DFT results

[r²SCAN] U5N4F (P-1): magnetic moment = 0.0 μB/atom
[r2SCAN+U] MnPtF8 (C2, no. 5): magnetic moment = 0.0 μB/atom
[HSE06] TlRu(SO4)2 (C2/m, no. 12): magnetic moment = 0.0 μB/atom
[r2SCAN+rVV10] LiAuSe (Cmcm, no. 63): magnetic moment = 0.0 μB/atom
[r²SCAN] Lu2Au2In (P4/mbm, no. 127): magnetic moment = 0.0 μB/atom
[r²SCAN] CaAgSn (P-6m2): magnetic moment = 0.0 μB/atom
[r²SCAN] LiCa3OsO6 (R-3c, no. 167): magnetic moment = 0.0 μB/atom
[r²SCAN] Gd2Rh6B (Fm-3m, no. 225): magnetic moment = 1.6 μB/atom